| formula | space group | case | method | remark | result |
|---|---|---|---|---|---|
| α-SnCN₂H₅I₃ | No. 38 | - | PBEsol+D3(BJ) | - | harmonic average of the effective mass of holes over crystal directions 0.097 m_e |
| BaTiO2S | P4/mmm | - | PBE+U | - | harmonic average of the effective mass of holes over crystal directions 0.616 m_e; Hill-averaged shear modulus GH 67.79 GPa; Hill Young's modulus EH 169.0 GPa; C11 212.0 GPa; C12 135.8 GPa |
| AlAuSSe | No. 160 | - | PET-OMat-S (machine-learned potential) | - | atomic volume 19.0 Å3/atom |
| K3RbSeTe4 | Imm2 | -1.5% biaxial strain in the (001) plane, other dimensions held | HSE06 | - | calculated band gap Eg 1.15 eV |
| WMoS3Se | Cm | +3% biaxial strain in the (100) plane, other dimensions held | GFN1-xTB (tight binding) | doubtful: it relaxed to a cell whose proportions differ from the given one's by over 8% | electron band mass 0.68 m_e |
| ordered Ga₀.₅Al₀.₅N | No. 156 | P3m1 atomic arrangement with 50% mixed pairs | PBEsol | - | calculated band gap Eg 2.85 eV |
| Pt₂MoSi₃ | No. 26 | under uniaxial strain of -1.5% in the [001] direction, other dimensions fixed | PBEsol | - | average nearest-neighbor distance ⟨dNN⟩ 2.424 Å; shortest Mo nearest-neighbour distance 2.508 Å; distance from molybdenum to the furthest atom in its first coordination sphere 2.909 Å |
| MnMg₇ | No. 225 | - | MACE-MPA-0 (machine-learned potential) | not the ground state | Hill-averaged shear modulus GH 19.64 GPa; Hill Young's modulus EH 51.20 GPa; C11 54.96 GPa; C12 37.59 GPa; C44 33.60 GPa; ν (Hill average) 0.303 |
| AgNi | No. 166 | - | PBEsol | - | density ρ 10.20 g/cm^3; average nearest-neighbor distance ⟨dNN⟩ 2.662 Å; lattice parameter a 2.691 Å; lattice parameter c 12.97 Å; average distance from the Ag site to its 12 nearest neighbors 2.676 Å |
| lithium niobate (LiNbO₃) | No. 12 | +0.5% uniaxial strain parallel to [010] | PBEsol | doubtful | electron band mass 4.49 m_e |
| NiMnY₂O₆ | No. 187 | - | PBE | doubtful | density of states N(E) averaged over approximately EF ± 0.2 eV 0.223 states/eV per atom; spin polarization P close to the Fermi level 26.34 % |
| In₃NPAs | No. 156 | +0.75% uniaxial strain parallel to [0001] | PBE | - | lattice parameter a 4.034 Å; lattice parameter c 10.14 Å; density ρ 5.399 g/cm^3; average nearest-neighbor distance ⟨dNN⟩ 2.400 Å; shortest N nearest-neighbour distance 2.178 Å; distance from nitrogen to the furthest atom in its first coordination sphere 2.396 Å |
| SnCSi₂O₈ | No. 44 | - | PBEsol | doubtful | harmonic average of the effective mass of holes over crystal directions 1.680 m_e |
| ordered Si₀.₅Sn₀.₅ | No. 216 | - | LDA | - | atomic volume 25.9 Å3/atom |
| Al₂CuCo | No. 123 | - | LDA | - | density of states N(E) averaged over approximately EF ± 0.2 eV 0.483 states/eV per atom; average band velocity magnitude at EF 4.477 10⁵ m/s |
| MgZn2O3 | R3 | +2.4% biaxial strain in the (0001) plane, other dimensions held | PBEsol | - | average nearest-neighbor distance ⟨dNN⟩ 2.005 Å; shortest Mg nearest-neighbour distance 2.001 Å; distance from magnesium to the furthest atom in its first coordination sphere 2.016 Å |